a free-standing (001) film of 6 cation layers cut from monoclinic (P21/c) ZrO2, 2×1 cell, bare, doped with 1 La for Zr and 1 interstitial H per 54 Å² cell, dopants in the second cation layer by LDA on r2SCAN+rVV10 geometries (remark: not checked against measurements) → solution energy with chemical potentials set by H2O, hexagonal La2O3 and monoclinic ZrO2 -1.056 eV per La, change in vacuum-level offset upon doping (face nearer the dopants minus far face) -0.29 eV
t-Hf0.5Zr0.5O2 (101) slab in vacuum (P42/nmc, 6 cation layers), indexed on a 3.6 × 3.6 × 5.2 Å cell, Hf and Zr in alternate planes, 1×2 cell, bare, doped with 2 La for Hf and 1 O vacancy per 90 Å² cell, dopants in the middle layers by r2SCAN on r2SCAN+rVV10 geometries (remark: not checked against measurements; the doped film is only metastable) → dopant solution energy (source: hexagonal La2O3, sink: monoclinic HfO2) 0.084 eV per La
t-HfO2 (101) slab in vacuum (P42/nmc, 6 cation layers), indexed on a 3.6 × 3.6 × 5.2 Å cell, with 2 H2O taken up on each face, doped with 2 La for Hf and 1 O vacancy per 45 Å² cell, dopants in the outermost cation layer at the face with the lower vacuum level before doping by r2SCAN+rVV10 (remark: not checked against measurements; includes the doped film's leaving its phase; includes a lasting rearrangement of the host) → dopant solution energy (source: hexagonal La2O3, sink: monoclinic HfO2) -0.757 eV per La